Simulation summary

PBEsol gives the band of the torsion of OH bonded to Si (mixed with the motion of the slab's own bonds; skeletal bend at Si bonded to four O; the higher in wavenumber of 2 such; one mode per cell) at the reacting site after the step O-H* + SiMe3(OEt) → O-SiMe2(OEt)* + CH4 on amorphous SiO₂ surface with 4.1 OH groups per nm² (1.5 nm² cell) (remark: not checked against measurements; one small patch, and a learned potential made the glass; the product may have lower forms; less sure, as it couples to atoms that were held; rough, from few k-points) an infrared intensity (per cell, summed over both in-plane directions) of 370 km/mol.